Simulation summary

MnPt2Zn8 (space group Immm), (010) slab, 10.5 Å film / DFT (PBEsol) (remark: not the ground state) / work function: 4.46 eV